[DFT-PBEsol] Ag1 S2 Sc1 (P3m1, no. 156): elastic tensor component C13 = 65.08 GPa, elastic tensor component C33 = 126.6 GPa, elastic tensor component C44 = 13.82 GPa, Hill-averaged Poisson ratio = 0.376, speed of sound (longitudinal, polycrystalline) = 4.926 km s⁻¹, polycrystalline shear wave velocity = 2.195 km s⁻¹
[DFT-HSE06] Mg5 Pd1 (P4/mmm, no. 123): lowest optical phonon frequency at Γ (imaginary shown as negative) = 80.26 1/cm